Simulation summary

| Crystal | Space group | Case | Method | Remark | Result |
|---|---|---|---|---|---|
| hexagonal AlTi2C | P6_3/mmc, no. 194 | Ni dopant on a Ti site (Ni_Ti) | DFT-r2SCAN | - | Ni Bader charge 0.01 e; magnetic moment on the Ni atom 0 μ_B; Ω_rel -6.5 Å^3; nearest Ni–C separation 2.08 Å |
| bare NiAl(110) | - | ordered monolayer of the amine C4H11N (R-NH2 → RNH2*, R = butyl), 4.33 molecules per nm², 1 per cell | BEEF-vdW on rev-vdW-DF2 geometries | this kind of calculation missed its lab check; such changes were mostly too negative | work-function modification Δϕ due to the coating -2.89 eV |
| homogeneous gas-phase protolytic reaction between Zn(C2H5)2 and H2O2 producing Zn(C2H5)(OOH) and C2H6 | - | - | ωB97X-D3(BJ) | - | r(Zn–C) of the reacting bond in the first reactant 1.96 Å; Zn-C Mayer BO (reacting bond, reactant 1) 0.97; Zn Hirshfeld charge (first reactant) 0.48 e; H–O bond length (reacting bond, second reactant) 0.97 Å; Mayer bond index for the H-O bond that reacts in the second reactant 0.98 |
| amorphous multicomponent oxide with In, Ga and Zn cations in a mole ratio of 1:1:4 | - | Ga atom (bonded to 4 O; 2.90 Å from the defect) at interstitial H (charge -1; as a hydroxyl; nearest metals Ga at 2.5 Å, Zn at 2.6 Å, Zn at 2.6 Å, Zn at 2.9 Å and Ga at 2.9 Å) | LAK on r²SCAN geometries | such values missed their lab check; a learned potential made the glass; it may ionize in a larger cell; metals trap two of the electrons, and in HSE06 such forms are almost never as stable as charge +1 | nuclear quadrupole coupling constant C_Q of ⁷¹Ga 8.6 MHz |
| monoclinic Hf0.5Zr0.5O2, space group P21/c, with Zn on 6.25% and W on 6.25% of cation sites | - | stress-free, Hf14Zr14Zn2W2O64 SQS supercell, one configuration | r²SCAN+rVV10 | - | average Bader charge per Zn atom 1.41 e; average Bader charge per Hf atom 2.72 e; average Bader charge per Zr atom 2.68 e; average Bader charge per W atom 3.14 e; average Bader charge per O atom -1.32 e |
| the reaction MoO2I2* → MoO2I* + I* on Mo(110) precovered with 10.7 H per nm² | - | 1.12 nm² cell | optB88-vdW//rev-vdW-DF2 | the same calculation in rev-vdW-DF2 missed its lab check on clean surfaces' barriers | transition-state energy referenced to the vapor-phase reactant -4.39 eV; transition-state energy relative to that on the clean surface, both referenced to the gas phase 1.46 eV |
| Hf0.25Zr0.75O2:Ca (Pca2₁, 3.12% cation-site substitution, 1.56% of O sites vacant for charge balance) | - | zero stress, one Zr24Hf7CaO63 SQS supercell, coherent switching path through the t-phase | r²SCAN+rVV10 | not checked against measurements | ferroelectric switching energy barrier 38.2 meV per formula unit; relative energy of the reversed state (initial state = 0, dopants not redistributed) 16.2 meV per formula unit; switched charge density along c divided by two (Ps) 48.6 μC cm⁻² |
| single vanadium adatom on the fluorine-terminated (111) surface of silicon (one fluorine atom per top-layer atom) | - | - | transition-state theory on rev-vdW-DF2 with r²SCAN+rVV10's prefactor | the same calculation in r2SCAN+rVV10 missed its lab check on barriers; an idealized termination | per-path rate constant for hopping in the lowest-barrier direction at 25 °C 5.9e+10 s⁻¹; per-path rate constant for hopping in the lowest-barrier direction at 100 °C 1.4e+11 s⁻¹ |